Computed values

1. Hf2Ti2Ru (R-3m): PBEsol volume 17.5 Å^3/atom